First-principles data

[DFT (r2SCAN)] amorphous In-Zn oxide (In:Zn = 1:3), O atom (bonded to 4 Zn; 3.55 Å from the defect) at interstitial H (charge +1; as a hydroxyl; nearest metals Zn at 2.3 Å, Zn at 2.4 Å, Zn at 2.5 Å, Zn at 2.6 Å and Zn at 2.7 Å) (remark: such values missed their lab check; a learned potential made the glass): ¹⁷O quadrupolar coupling constant C_Q = 2.18 MHz, quadrupolar asymmetry parameter η_Q = 0.49
[r2SCAN+rVV10] amorphous organosilicate dielectric (SiCOH) averaging 0.33 methyl groups per silicon atom (simulated as Si30C10O55H30), reaction Si-CH3 + H2 → Si-H + CH4 of one molecule with one Si-CH3 bond, product geometry after breaking one typical 1.83 Å bond that joined the target Si (neighbors: 3 O, 1 C) to the leaving C (neighbors: 3 H, 1 Si, angles to this bond 110°, 111° and 112°) (remark: the glass is a bond-switching model): net Bader charge of the silicon atom under attack = 3.13 e, net Bader charge on the reacting molecule's attacking H = -0.66 e
[r2SCAN+rVV10] α-PbO2 phase of TiO2 with 2 erbium in place of titanium and 1 oxygen vacancy per 16 formula units, minimum-energy configuration among those examined, symmetry P1, at zero applied stress (remark: not checked against measurements; the α-PbO2-type cell is partly reconstructed; the α-PbO2-type cell's phonons weren't tested): avg. bond distance for Ti = 1.928 Å, effective CN of Ti atoms = 5.3, avg. bond distance for Er = 2.248 Å, effective CN of Er atoms = 6.3
[DFT (LDA)] Hf0.5Zr0.5O2:Y (Pca2₁, 6.25% cation-site substitution, 1.56% of O sites vacant for charge balance), biaxially strained (-1%) (111) film, single Hf15Zr15Y2O63 SQS, coherent polarization reversal through the tetragonal structure (remark: the same calculation in r2SCAN+rVV10 missed its lab check; probably an upper bound; real films switch at far lower fields): intrinsic coercive field from the maximum slope of the switching path, forward = 8.5 MV/cm, homogeneous-switching coercive field from the path's steepest slope, backward = 8.3 MV/cm
[DFT (r2SCAN)] ruthenium monoaluminide [No. 221], freestanding 1.9-nm-thick (110)-oriented thin film, 9 layers of atoms, upper face decorated with ordered oxygen adatoms at an areal density of 7.9 nm⁻² (remark: this method missed its lab check on elements' work functions; magnetic here, unlike the bulk, perhaps spuriously): electron work function W, mean of the top and bottom sides = 5.29 eV
[r2SCAN with HSE06 band edges] α-gallium mononitride, F_N defect (remark: a further charge may be stable): highest stable charge state = 2 e, lower limit of the stable charge states = 0.00 e
[PBE0-D3(BJ)//ωB97X-D3(BJ)] gaseous CrO(OH), name: hydroxooxochromium (remark: not checked against measurements; the double hybrid and the other functionals disagree): vertical ionization energy = 8.93 eV, vertical detachment energy of the anion = 1.60 eV
[r2SCAN+rVV10//rev-vdW-DF2] reaction Mo(N(CH3)2)4(g) + 8/3 NH3(g) → Mo(s) + 10/3 N2(g) + 8 CH4(g) (remark: this method missed its lab check, putting depositions too far uphill): electronic contribution to the reaction energy = -3.61 eV, Gibbs free energy of reaction at 200 °C and 1 bar partial pressure of each gas = -9.33 eV, Gibbs free energy of reaction at 300 °C and 1 bar partial pressure of each gas = -10.37 eV, Gibbs free energy of reaction at 400 °C and 1 bar partial pressure of each gas = -11.40 eV
[DD-PBE0 on r2SCAN+rVV10 geometries] anatase TiO2 with 1 Al for Ti and 1 Ta for Ti in 16 formula units, lowest arrangement found, stress-free, space group Pmm2 (remark: not checked against measurements): theoretical band gap E_g = 3.6 eV
[HSE06-D3(BJ)//r2SCAN+rVV10 with a ωB97M-V cluster correction] otherwise H-covered Ge(001)-2×1, reaction Si3H8(g) → Si2H5* + SiH3* (dissociative adsorption) at the two atoms of one dimer (bare Ge and bare Ge), 2.56 nm² cell (remark: r2SCAN+rVV10 missed its lab check on barriers; one fragment hasn't reached its own site; other bonds change too): reverse activation energy = 0.29 eV
[CCSD(T)//ωB97X-D3(BJ)] gas-phase dissociative ionization e⁻ + AcOEt → CH3CH2OCO + CH3⁺ + 2 e⁻, parent molecule: ethyl acetate: reaction threshold energy from thermochemistry at 0 K = 13.79 eV
[scalar-relativistic PBE0] isolated neutral Na–Te atom pair, lowest-lying state found, central collision (b = 0), energy in the centre-of-mass frame (remark: not checked against measurements): minimum interatomic separation R_min in a collision at 1000 eV = 0.516 Å, minimum interatomic separation R_min in a collision at 3000 eV = 0.3457 Å
[ωB97M-V with measured sublimation enthalpies and rev-vdW-DF2's formation energy of the solid] reaction Ni(EtCp)2(g) + 3 AlH3(N(CH3)3)(g) → NiAl3(s) + 2 cyclo[C(CHCH3)CHCHCHCH](g) + 3 N(CH3)3(g) + 11/2 H2(g) (remark: this method missed its lab check): reaction enthalpy at 298 K = 0.43 eV
[rev-vdW-DF2] solid Er(iPr-guan)3, molecular crystal, space group P-1, Z = 2 in the primitive cell: ρ_calc = 1.339 g/cc
[r2SCAN+rVV10] Ni3 cluster adsorbed on clean ZrN(100), lowest-energy 2D structure, lying flat: d_min(Ni-Ni) in the cluster = 2.42 Å, d_min to surface N = 1.85 Å, overall charge state of the cluster from Bader charge analysis = -0.90 e, total Hirshfeld spin moment of the cluster = 0.0 Bohr magnetons, energy to detach the cluster from the support with its shape held frozen (positive if bound) = 7.56 eV
[transition-state theory on ωB97M-V//r2SCAN+rVV10] hydroxylated m-ZrO2(-111), bridging OH coverage 4.5 nm⁻², reaction C4H9O2* + H2 → C4H10O2 + H* at a full inhibitor layer of butanal (bound by butanal + H* → C4H9O*; 3.0 per nm²), surface cell area 1.33 nm², p = 10 Pa (remark: r2SCAN+rVV10 missed its lab check on layers' densities and losses; the reference surface relaxed to a lower form): common logarithm of the net per-site reaction rate in s⁻¹ at 150 °C, competition from other reactions ignored = -24.0, common logarithm of the net per-site reaction rate in s⁻¹ at 250 °C, competition from other reactions ignored = -17.8, common logarithm of the net per-site reaction rate in s⁻¹ at 350 °C, competition from other reactions ignored = -13.6, common logarithm of the net per-site reaction rate in s⁻¹ at 450 °C, competition from other reactions ignored = -10.6